Calculated properties

O interstitial in amorphous Ga-Zn-O (Ga:Zn = 1:5), peroxo species when q = 0, r(O–Zn) = 1.99, 2.02 Å and, for the partner atom, r(O′–Zn) = 2.05, 2.12 Å
functional: HSE06
remark: a learned potential made the glass; not checked against measurements, and a related check on crystals missed; a single hole may be bound too weakly; one site in one model
(-1/0) acceptor level below the conduction band: 1.20 eV
(-2/-1) double acceptor level below the conduction band: 1.25 eV
(-1/0) acceptor level above the valence band: 1.29 eV
(-2/-1) double acceptor level above the valence band: 1.23 eV

strontium- and silicon-codoped wurtzite AlN, with 12.5% and 12.5% of cation sites occupied, respectively, zero pressure, one Al₃₆Sr₆Si₆N₄₈ SQS, single-domain state
functional: r²SCAN+rVV10
clamped-ion piezoelectric stress constant e33: -0.47 C/m²
internal-strain term of e33: 1.52 C/m²
clamped-ion C33: 436 GPa

the reaction Nb(N(CH3)2)5(g) + 2 SiH3CH3(g) → NbSi2(s) + 5 CH3NCH2(g) + 9/2 H2(g) + 2 CH4(g)
functional: ωB97M-V with measured sublimation enthalpies and rev-vdW-DF2's formation energy of the solid
remark: this method missed its lab check
reaction enthalpy at 298 K: 2.75 eV

the reaction AlCl3F* → AlCl3* + F* on Al-terminated γ-TiAl(110)
functional: optB88-vdW//rev-vdW-DF2
remark: this method puts whole depositions too far uphill
energy of reaction with all species adsorbed separately: 0.04 eV

gaseous HfCp2, name: bis(cyclopentadienyl)hafnium
functional: binary-encounter-Bethe (BEB) theory on Hartree-Fock orbitals with an ωB97M-V threshold
remark: not checked against measurements; Hartree-Fock's electronic state may differ from DFT's; a ground state's spin is unsure
total EI cross section (8 eV): 1.38 Å²
total EI cross section (10 eV): 2.92 Å²
total EI cross section (12 eV): 5.05 Å²
total EI cross section (15 eV): 7.83 Å²
total EI cross section (20 eV): 13.2 Å²
total EI cross section (30 eV): 20.8 Å²

amorphous mixed oxide of indium, gallium and zinc in the atomic proportions 4:2:3, O atom (bonded to 1 In, 1 Ga and 1 Zn; to 2 In and 1 Ga without the defect; 3.79 Å from the defect) at an O vacancy (charge +2; the missing O was bonded to 2 In, 1 Ga and 1 Zn; nearest metals In at 2.0 Å, Zn at 2.3 Å, Ga at 2.3 Å, In at 2.7 Å and In at 3.4 Å)
functional: r²SCAN
remark: not checked against measurements; a learned potential made the glass; the structure isn't a minimum in HSE06; without the cell's charged background, about 0.2 eV higher per unit of positive charge; with the core hole its sign may differ
O 1s XPS binding energy shift (initial-state approximation) referenced to the mean of all O sites in the defect-free film: 0.09 eV
initial-state O 1s core-level binding energy shift relative to the same atom in the defect-free structure: -0.09 eV

Hf(OMe)4 adsorbed on bare Cu2O(111), adsorbed as the whole molecule, 0.81 per square nanometre
functional: RPBE-D3//r²SCAN+rVV10
remark: not checked against measurements; counts from the monomer, though the vapour can be largely dimers
adsorption energy (negative if bound): -3.00 eV

gas-phase dissociative electron attachment e⁻ + Al2Me6 → AlMe3⁻ + AlMe3
functional: B2GP-PLYP-D3(BJ)//ωB97X-D3(BJ)
remark: not checked against measurements
thermochemical reaction threshold ΔE(0 K): 0.95 eV

TiCl₄ on hydroxylated α-Al₂O₃(0001) (5.1 terminal OH, 5.1 bridging OH per nm²), adsorbed as the whole molecule, 0.73 per square nanometre
functional: r²SCAN+rVV10
q_ads (Bader, net): -0.18 e
ΔE_vac on adsorption: 0.21 eV

clean W(110) surface, reaction HfCp2Me2 → Hf(C5H5)2Me* + Me* (HfCp2Me2 = bis(cyclopentadienyl)dimethylhafnium) at a full inhibitor layer of acetylacetone (enol) (bound by Hacac → C5H7O2* + ½ H2; 2.7 per nm²), slab cell with a surface area of 1.48 nm²
functional: rev-vdW-DF2//r²SCAN+rVV10
remark: not checked against measurements; a product has no bond to the surface, and might desorb; other bonds change too; the inhibitors move aside, over an unknown barrier
energy change of reaction from isolated reactants to adsorbed products: 0.40 eV

slab model of the orthorhombic Pbcn ZrO₂ (011) surface (free-standing, 12 cation layers), indexing cell: 5.0 × 5.6 × 5.2 Å, adsorbates: none
functional: LDA on r²SCAN+rVV10 geometries
remark: not checked against measurements
bulk energy difference ΔE, parent phase minus monoclinic (P21/c) phase: 198.1 meV per cation

gas-phase reaction GaH2(iPr) → GaH + C3H8
functional: r²SCAN-D4//PBE0-D3(BJ)
remark: not checked against measurements
ΔH‡_298K for a single step: 190.1 kJ mol⁻¹

net deposition reaction TiCl₄ (g) + 4⁄3 Si₃H₈ (g) -> TiSi₂ (s) + 2 SiCl₂ (g) + 16⁄3 H₂ (g)
functional: ωB97M-V with measured sublimation enthalpies and rev-vdW-DF2's formation energy of the solid
remark: this method missed its lab check
reaction enthalpy at 298 K: 0.95 eV

amorphous mixed oxide of indium, gallium and zinc in the atomic proportions 1:3:6, Zn atom (bonded to 4 O; 3.87 Å from the defect) at an O vacancy holding two H (charge +2; as one H on metal and a hydroxyl; the missing O was bonded to 1 Ga and 3 Zn; nearest metals Ga at 1.7 Å, Zn at 2.0 Å, Zn at 2.1 Å, Zn at 2.4 Å and Ga at 3.3 Å)
functional: r²SCAN
remark: such values missed their lab check; a learned potential made the glass; includes a lasting rearrangement of the glass
⁶⁷Zn quadrupole coupling constant (C_Q): -25.7 MHz
η (EFG): 0.84

gaseous PFBr2, name: dibromofluorophosphine
functional: B2GP-PLYP-D3(BJ)//ωB97X-D3(BJ)
remark: not checked against measurements
adiabatic IE: 9.69 eV
adiabatic electron affinity: 1.50 eV
vertical photodetachment energy of the anion: 3.69 eV

a single Au adatom on Cu(111), unreacted with the surface
functional: RPBE
remark: the same calculation in r2SCAN+rVV10 missed its lab check
energy released on adsorbing a free atom from vacuum (positive if exothermic): 2.45 eV

the reaction SiBrCl* → SiCl* + Br* on Si-terminated TiSi(210) (axes b < c < a)
functional: r²SCAN+rVV10//rev-vdW-DF2
remark: not checked against measurements
energy of reaction with all species adsorbed separately: 0.04 eV

non-crystalline In-Ga oxide of metal composition In:Ga = 1:5, O atom (bonded to 3 Ga; 2.98 Å from the defect) at an O vacancy (charge 0; the missing O was bonded to 3 Ga; nearest metals Ga at 1.5 Å, Ga at 1.8 Å, Ga at 2.1 Å, Ga at 3.2 Å and Ga at 3.5 Å)
functional: HSE06 on r²SCAN geometries
remark: such values missed their lab check; a learned potential made the glass
¹⁷O NMR quadrupolar coupling parameter C_Q: 7.27 MHz

reaction TiHCpCl2* → TiCpCl2* + H* on Al-terminated Al3Ti(110)
functional: rev-vdW-DF2
Ti–H distance in the transition state, breaking bond: 2.50 Å
modulus of the imaginary harmonic frequency of the transition structure on a rigid slab: 410 cm-1
net Bader charge on the adsorbate in the activated complex: -1.47 e
E_ZPE(TS) − E_ZPE(IS): -0.07 eV

exchange equilibrium [WO₂(C₂H₃O₂)(OH)₃]^2- + C₂H₄O₂ <=> [WO₂(C₂H₃O₂)₂(OH)₂]^2- + H₂O in aqueous medium, ligand, in any protonation state: acetate
functional: DLPNO-CCSD(T)/CBS//B3LYP-D4 plus ωB97M-V/SMD solvation with no outer waters
remark: not checked against measurements, and ωB97M-V/SMD's mean absolute error on binding constants is 8.1 log units
log_10 K (25 °C): 3.6

initially clean Ni(111) after adsorption of 14.4 S atoms per nm², reaction 1/2 S2(g) → S(surface), A = 0.62 nm² per surface cell
functional: r²SCAN+rVV10
remark: this method missed its lab check; a rebuilt layer, which a real surface needn't reach
average reaction energy from zero to this coverage: -2.00 eV
average reaction energy from 9.6 per nm² to this coverage: -1.43 eV

gaseous LaClBr, name: bromochlorolanthanum
functional: ωB97M-V//ωB97X-D3(BJ)
remark: not checked against measurements
adiabatic IE: 5.86 eV

BAs (space group #216), Lomer edge dislocation, Burgers vector 1/2⟨110⟩, line along ⟨110⟩, glide plane (001), core structure: 5/7 ring, dipole array with cores 16 Å apart
functional: r²SCAN
remark: the same calculation in HSE06 missed its lab check; the crystal between the cell's cores is strongly sheared
E_HOMO − E_VBM(bulk) over both dislocation cores, with bulk Eg = 1.4 eV: 0.23 eV
lowest empty electronic level of the two cores, referenced to the bulk Ev (Eg,bulk = 1.4 eV): 0.88 eV

reaction Rh(cod)Cp(g) + 13 HCOOH(g) → Rh(s) + 26 CO(g) + 43/2 H2(g), cod: 1,5-cyclooctadiene
functional: ωB97M-V with measured sublimation enthalpies
remark: this method missed its lab check
reaction enthalpy at 298 K: 19.98 eV